Computed values

Task: estimate the PBEsol0 result for CuAlBr₄ [No. 82] (on the lattice of CuAlCl4) (remark: without LO-TO splitting).
Answer: highest-frequency Γ mode without LO–TO splitting 412 cm-1

Task: estimate the mTASK result for Cu₂ZrCl₆ [No. 146] (remark: doubtful).
Answer: electron band mass 3.06 mₑ

Task: estimate the r²SCAN+D3(BJ) result for Ag₂HgSnS₂Te₂ [No. 5].
Answer: heat of formation -0.24 eV per atom

Q: What does HSE06+BSE give for BaRa₃F₈ [No. 221]?
A: The n_BSE(589 nm) is 1.605.